Within RPBE//rev-vdW-DF2, Al(C2H5)3* → Al(C2H5)2* + C2H5* over Al3Sc(111) terminated by Al and Sc, Br precoverage 6.9 nm⁻² (periodic surface cell of 1.16 square nanometres) (remark: it binds differently on the clean surface) is found to have a transition-state energy relative to that on the clean surface, both referenced to the gas phase of 1.31 eV. Y substituting for Hf paired with S substituting for O in monoclinic HfO2 (P2_1/c, #14) (charge +3, at a 3-fold site of O, C1 symmetry, atom: the defect's S, with 3 O, 3 Hf and 1 Y as neighbours) was studied in r2SCAN (remark: the structure may be metastable in r2SCAN; may depend on the cell's size and k-points), where its on-site force constant along the stiffest axis (all other atoms fixed) equals 28.6 eV/Å², its intermediate principal value of the onsite force-constant tensor Φii (all other atoms clamped) equals 20.0 eV/Å² and its lowest eigenvalue of the single-atom Hessian (all other atoms frozen) equals 11.8 eV/Å². A surface O atom (bonded to H and Al, and to W of the adsorbate; donating 2 H bonds to O; 0.7 Å above the adsorbate-free surface's top heavy atom) beside intact adsorbed WOCl4 on hydroxylated α-Al2O3(0001) (15.3 bridging OH/nm²) (θ = 0.73 nm⁻²) was studied in r2SCAN+rVV10 (remark: a bond of the surface opens), where its bonded O–H distance equals 0.99 Å, its bonded O–Al distance equals 2.16 Å, its r(O_surf–W_ads) equals 2.01 Å and its minimum d(H···A) for hydrogen bonds donated to O equals 1.92 Å. Sc on Hf's site next to a vacancy of O in HfZrO4 (Pc) (an ordered alloy, in its lowest form at each charge) was studied in HSE06 (remark: the supercell may bias an open shell's anisotropy; not checked against measurements), where its (+1/0) charge transition level above the VBM at -1.5% hydrostatic volume change equals 4.062 eV, its (+1/0) charge transition level above the VBM at +1.5% hydrostatic volume change equals 4.101 eV, its Fermi level above EV at which the stable charge state changes between +1 and 0, with -2% biaxial strain in the (001) plane equals 4.080 eV, its Fermi level above EV at which the stable charge state changes between +1 and 0, with +2% biaxial strain in the (001) plane equals 4.092 eV, its (+1/0) charge transition level above the VBM at -1% strain under uniaxial stress along [100] equals 4.067 eV and its (+1/0) charge transition level above the VBM at +1% strain under uniaxial stress along [100] equals 4.096 eV. Within r2SCAN+rVV10, a Sb monomer on bare TaC(100) is found to have an adatom–C bond length (shortest) at the most stable site of 2.17 Å, an adatom height at the lowest-energy site, relative to the outermost atom of the clean surface of 2.02 Å, a Bader charge at the most stable site of -0.14 e and an absolute value of the Hirshfeld-projected spin moment on the adatom, most stable site of 0.00 Bohr magnetons. An In atom (neighbours O at 2.10, 2.10, 2.12, 2.24 and 2.26 Å; nearest metal Ga at 3.18 Å; 2.59 Å from the defect) at interstitial H (charge +1; as a hydroxyl; nearest metals In at 2.6 Å, In at 2.6 Å, In at 2.8 Å, Ga at 2.8 Å and Ga at 3.0 Å) in amorphous In-Ga oxide (In:Ga = 2:1) was studied in LAK on r2SCAN geometries (remark: such values missed their lab check, which had only other elements; a learned potential made the glass), where its quadrupole coupling constant C_Q of ¹¹⁵In equals -215 MHz and its asymmetry ηQ of the quadrupole coupling tensor equals 0.23. A Ga atom (bonded to 4 O at 1.83 to 1.88 Å) in amorphous In-Ga-Zn oxide (In:Ga:Zn = 1:3:2) (defect-free, quenched sample 8) was studied in r2SCAN with semicore states (remark: such values missed their lab check; a learned potential made the glass), where its C_Q(⁷¹Ga) equals 12.0 MHz. Within HISS, an O vacancy holding one H in amorphous Sn-Zn oxide (Sn:Zn = 2:1) (remark: a learned potential made the glass; not checked against measurements; in r2SCAN it would probably ionise first at some sites) is found to have a σ over sites of the lowest single-hop barrier for metal-bonded H to hydroxyl, charge +1 of 0.64 eV. A C atom (bonded to N and 2 C) of intact adsorbed aniline on hydroxylated hexagonal La2O3(0001), with 10.0 OH per nm² (coverage 0.83 per nm²) was studied in r2SCAN ΔSCF on r2SCAN+rVV10 geometries (remark: not checked against measurements; one of several forms of this termination; the surface is metastable, as it has a lower form; a bond of the surface opens; a little less sure, as it converged slowly), where its C 1s binding energy shift vs. C bound to N and 2 C in gaseous aniline equals -1.02 eV and its final-state (screening) part of the C 1s shift (relative to C bonded to N and 2 C in gaseous aniline) equals -1.12 eV. the reaction Ru(EtCp)(dmpd)* → Ru(dmpd)* + (EtCp)* on Ru(10-15) precovered with 5.9 CO per nm² (1.69 nm² cell, dmpd: 2,4-dimethylpentadienyl) was studied in harmonic transition-state theory on rev-vdW-DF2 (remark: this method missed its lab check on clean surfaces' barriers; any barrier to entering the layer is left out; no saddle was found on the path; may be too fast, as any rise to the separated fragments isn't counted), where its log10 of the reactive sticking probability at 300 °C, assuming no blocking by the layer equals 0.0. Within PBEsol on HSE06 geometries, La substituting for Zr paired with Ge substituting for Zr in monoclinic ZrO2 (P2_1/c, #14) (charge 0, spin 1/2, about C1 symmetry, nucleus: Ge with 6 O at 1.87 to 2.03 Å, part of the defect, 2.92 Å from the atom with the most spin) (remark: a lower, rearranged state exists; the isotropic part lacks core polarization) is found to have a ⁷³Ge Fermi contact hyperfine interaction of 4.83 MHz and a ⁷³Ge dipolar hyperfine constant T (A∥ = a_iso + 2T) of 0.12 MHz. Within transition-state theory on r2SCAN+rVV10, one NO molecule in amorphous SiO2 of low density (at one cell's bottleneck, centred 2.93 Å from the nearest atom of the undisturbed glass, closest contact N to O 2.95 Å) (remark: not checked against measurements; the glass is a bond-switching model; the search can miss sites where the gas takes an electron or reacts; what the saddle joins is unconfirmed; the top is approximate, as no saddle converged; uncertain by an order of magnitude or more; a real film may be far more permeable) is found to have a common logarithm of that cell's permeation coefficient in mol/(m s Pa) for a dilute gas at 25 °C of -11.2, a common logarithm of that cell's permeation coefficient in mol/(m s Pa) for a dilute gas at 200 °C of -12.1, a common logarithm of that cell's permeation coefficient in mol/(m s Pa) for a dilute gas at 400 °C of -12.5 and a common logarithm of that cell's permeation coefficient in mol/(m s Pa) for a dilute gas at 900 °C of -12.8.